Calculated properties

Task: estimate the PET-OMAD-S (machine-learned potential) result for YAuGe(11-20) surface in P6_3mc (9.0 Å film).
Answer: surface energy γ 1.4 J/m2

Task: estimate the MACE-MPA-0 (machine-learned potential) result for β-iron monoboride(001) surface in Pnma (8.0 Å film).
Answer: surface energy γ 2.8 J/m2